Calculated properties

At the B2GP-PLYP-D3(BJ)//ωB97X-D3(BJ) level, the gas-phase dissociative electron attachment e⁻ + S(OH)(OtBu) → S(OH)⁻ + OtBu (remark: not checked against measurements) shows a minimum energy thermochemically required for the reaction at 0 K of 1.27 eV.
According to CCSD(T)//ωB97X-D3(BJ), the gas-phase dissociative ionization e⁻ + Ir(dmae) → Ir⁺ + dmae + 2 e⁻ (dmae: 2-dimethylaminoethoxo) (remark: not checked against measurements; a large triples correction; a ground state's spin is unsure) has a minimum energy thermochemically required for the reaction at 0 K of 12.33 eV.